Computed values

* Mg5Zn11O16H15F15 (P1): HSE06 computed minimum vertical gap between the valence and conduction bands 3.49 eV
* PdTiTa2P6O24 (R3): r2SCANh atomic volume 13.3 Å³/atom
* AgTiTaO5 (P-1), (100) surface: r²SCAN surface formation energy 0.76 J/m²
* TcLa11Te12S6 (Cm): r2SCANh heat of formation -1.95 eV/atom
* Li2BeO2 (Pna21): r²SCAN computed band gap 6.83 eV
* PbGaF7 (Imma): r2SCAN+rVV10 heat of formation -2.42 eV/atom
* PdRb8I6 (Pm-3m): HSE06 computed band gap 1.22 eV
* Ga3Pt5 (Pbam): r²SCAN computed band gap 0.00 eV
* Bi3Li4SbSe8 (P3m1): r2SCAN+rVV10 net spin moment 0.00 μ_B/atom
* ordered Hf0.5Zr0.5C (R-3m): r²SCAN net spin moment 0.00 μ_B/atom
* W7PoO24 (P-1): r2SCAN+U B0 55 GPa
* Sc4Ag2GaAl (P4/mmm), neutral Ga vacancy: r²SCAN total magnetic moment change ΔM upon vacancy formation 0.00 μ_B
* Gd(CN2)F (Pnma): HSE06 computed band gap 4.58 eV
* V3MgO4 (I4/mmm): r2SCAN+U atomic volume 9.9 Å³/atom
* HfY2CaSe6 (C2/m), without spin polarization: r2SCAN+rVV10 atomic volume 28.0 Å³/atom
* Cu2CsSb (C2/m): r2SCAN+rVV10 (remark: the magnetic order is undecided) net spin moment 0.06 μ_B/atom